clean TiN(100) slab, surface Ti atom (bonded to 5 N, and to Cl of the adsorbate; level with the adsorbate-free surface's top heavy atom; one of 3 alike) beside intact adsorbed MoOCl4, surface concentration Γ = 0.86 nm⁻² by r²SCAN on r²SCAN+rVV10 geometries (remark: partly dissociated, with a bond stretched by over 18%; may be in another magnetic state; may include a change of magnetic state) -> Ti Bader charge (core-hole state, incl. hole charge) 1.45 e, local spin moment m_s(Ti) with the core hole present 1.94 μB
hydroxylated anatase TiO2(001) slab with 4.7 terminally bound OH per nm² of surface, surface Ti atom (bonded to 5 O, and to O of the adsorbate; 1.6 Å below the adsorbate-free surface's top heavy atom) beside intact adsorbed acetylacetone (enol), surface concentration Γ = 0.78 nm⁻² by r²SCAN on r²SCAN+rVV10 geometries (remark: the real surface's full reconstruction is left out) -> ground-state Bader charge of Ti 2.34 e
bare Ti(0001) surface, surface Ti atom (bonded to H and 9 Ti, and to N and C of the adsorbate; 0.1 Å above the adsorbate-free surface's top heavy atom) beside reacted SiMe2(NMe2)2 (split into C4H10NSi (on Ti), 2 × H (on Ti) and C2H6N (on Ti)), surface concentration Γ = 0.84 nm⁻² by r²SCAN on r²SCAN+rVV10 geometries (remark: other products may be lower) -> ground-state Bader charge of Ti 0.41 e, Ti Bader charge (core-hole state, incl. hole charge) -0.34 e